First-principles data

Q: What does r2SCAN + spin-orbit coupling give for electrons in Tl2SiSe3 (space group P-1)?
A: The S (600 K, doping 1e+18 cm⁻³) is -668 μV K⁻¹, the S (600 K, doping 1e+19 cm⁻³) is -470 μV K⁻¹, the S (600 K, doping 1e+20 cm⁻³) is -277 μV K⁻¹ and the S (600 K, doping 1e+21 cm⁻³) is -101 μV K⁻¹.